Simulation summary

At the ωB97X-D3(BJ) level, gaseous Ni(CO)2(N2) (name: dicarbonyl(dinitrogen)nickel) shows a Hirshfeld charge on Ni of -0.01 e, a charge per CO ligand (Hirshfeld) of -0.03 e and a Hirshfeld charge on the dinitrogen ligand of 0.07 e. At the RPBE//rev-vdW-DF2 level, CCHCHCCHC on the (111) surface of rhodium precovered with 3.0 iodine atoms per nm² (simulation cell of 1.01 nm² in the surface plane) (remark: the same calculation in rev-vdW-DF2 missed its lab check on clean surfaces) shows a formation energy ΔE_f with respect to gaseous CH₄ and H₂ of 8.77 eV and a change in adsorption energy relative to the clean surface (positive = weaker binding) of 0.44 eV. According to LAK on r²SCAN geometries, an In atom (bonded to 6 O; 2.79 Å from the defect) at interstitial H (charge -1; as H on metal; nearest metals Zn at 1.6 Å, Zn at 1.7 Å, In at 2.7 Å, Zn at 2.7 Å and In at 2.8 Å) in amorphous ternary oxide containing indium and zinc in a mole ratio of 1 to 3 (remark: such values missed their lab check, which had only other elements; a learned potential made the glass; usually not the lowest form at this charge) has a QCC C_Q for In-115 of -83 MHz. At the HSE level, Li₅Ni₃N₃ [P6̄2m, #189] (remark: not checked against measurements; this method has a lower state, which isn't used) shows a Fermi surface area (both spin channels included) of 26.6 Å⁻², a ⟨v_F⟩ of 7.84 ×10⁵ m/s and a DOS at E_F of 0.236 states/(eV atom).